First-principles data

AlGa5N5As (P-6m2) was studied in r2SCAN+D3(BJ), where its median energy of optical transitions equals 5.053 eV.
Within mTASK, layered hexagonal MoMgN2 (applied [11-20]–[0001] shear of +1.5%) is found to have a median energy of optical transitions of 5.426 eV.
Sn2BiScBa2O9 (Cmmm, orthorhombic) (same cell size and shape as Ba2ScBiPb2O9) was studied in PBEsol, where its median energy of optical transitions equals 5.521 eV.
PbZrBaO5 (C2/c, monoclinic) was studied in PBEsol, where its median energy of optical transitions equals 6.017 eV and its mh* (harmonic average over directions) equals 0.699 m_0.